| formula | symmetry | method | volume dependence of the magnetic moment, ∂ln m/∂ln V | bulk modulus under hydrostatic loading [GPa] |
|---|---|---|---|---|
| intermetallic Sc4TiCu5 | P4/mmm | r2SCAN meta-GGA | 0.75 | 102 |
| tantalum manganese nitride Ta3Mn3N | I41md | r2SCAN meta-GGA | 2.02 | 168 |
| WMo3Cr4 | Pmmm | r2SCAN meta-GGA | 10.3 | 245 |
| manganese cobalt aluminum germanide Mn2Co4AlGe | R-3m | r2SCAN meta-GGA | 0.47 | 203 |
| intermetallic La3Co4 | Immm | r2SCAN meta-GGA | 0.96 | 55.5 |
| TiMnNi2Pt2Al2 | P-4m2 | r2SCAN meta-GGA | 0.95 | 179 |
| CaPd2F11 | I4/mcm | r2SCAN meta-GGA | 0.01 | 57.9 |
| V6GaSb | Pm-3 | r2SCAN meta-GGA | 7.19 | 164 |
| TaFeRuZn | F-43m | r2SCAN meta-GGA | 2.29 | 193 |
| intermetallic Fe3Rh4In | P4/mmm | r2SCAN meta-GGA | 0.33 | 199 |
| Ti2Ge | P4/nmm | r2SCAN meta-GGA | 2.01 | 129 |
| La7Hf | Fm-3m | r2SCAN meta-GGA | 10.4 | 27.7 |
| intermetallic ScTiCo2 | P4/mmm | r2SCAN meta-GGA | 1.91 | 129 |
| CoPt6In | P4/mmm | r2SCAN meta-GGA | 0.60 | 228 |
| intermetallic Co2NiPtAl4 | R-3m | r2SCAN meta-GGA | 1.13 | 176 |
| intermetallic Fe4Al13 | C2/m | r2SCAN meta-GGA | 6.51 | 118 |